Simulation summary

According to HSE06 hybrid DFT, Bi$_8$Ga$_{15}$AuP$_8$ in No. 5 has a calculated band gap of 0.00 eV.

At the r2SCAN meta-GGA level, IrNi$_3$Sc$_2$Ge$_4$ in No. 99 shows a density of 8.09 g/cm³, an energy above competing phases of 96 meV/atom, a cohesive energy of 5.05 eV/atom and a states at Fermi level of 0.64 per eV per atom.

According to r2SCAN meta-GGA, Al$_2$Fe$_3$Mn in No. 65 has a density of 6.04 g/cm³, an energy above competing phases of 66 meV/atom, a cohesive energy of 4.23 eV/atom and a states at Fermi level of 0.47 per eV per atom.

According to r2SCAN meta-GGA, Hf₂TcGa₂ in Pbam has a formation energy of -0.58 eV per atom.

At the r2SCAN meta-GGA level, an Al$_3$Ca$_2$Si(21$\bar{3}$1) slab in No. 166 shows a work function of 3.17 eV.

According to r²SCAN+rVV10, a stannite copper zinc germanium selenide(112) slab (remark: may be polar) has a surface energy of 0.61 J/m².

At the r²SCAN, from the Fermi surface level, Zr2CuAl5 in Pbam shows a mean plasma frequency of 4.82 eV.

According to the study of doping limits (r²SCAN, against HSE06's band edges), AgCsO in No. 139 has a p-type doping limit above the valence-band top of 0.01 eV and a n-type doping limit below the conduction-band bottom of 0.18 eV.

At the r²SCAN+rVV10 level, Zn(C$_2$H$_7$ON$_4$)(PO$_4$) in No. 14 shows a shear modulus of 16 GPa and a Young's modulus of 42 GPa.

At the the study of doping limits (r²SCAN+rVV10, against HSE06's band edges) level, GaInAg$_2$S$_4$ in No. 82 shows a n-type doping limit below the conduction-band bottom of 0.27 eV and a p-type doping limit above the valence-band top of 0.12 eV.

At the r2SCAN meta-GGA level, Y$_5$Si$_4$ in No. 62 shows a density of 4.35 g/cm³, a cohesive energy of 5.20 eV/atom and a states at Fermi level of 0.384 per eV per atom. In the lab, Y5Si4 (phase not stated) shows a density of 4.51 g/cm³ (X-ray).

According to r2SCAN meta-GGA, AlFe$_2$CrB$_4$ in No. 47 has a density of 5.69 g/cm³, an energy above competing phases of 27 meV/atom, a cohesive energy of 5.45 eV/atom and a states at Fermi level of 0.32 per eV per atom.